Simulation summary

## Al3BIn5N12Sc3 (space group #157)
DFT-PBEsol results
volume: 12.8 Å³ per atom

## AuCuSn8 (010) (space group #21), slab thickness = 11.6 Å
DFT-r2SCAN results
vacuum work function: 4.12 eV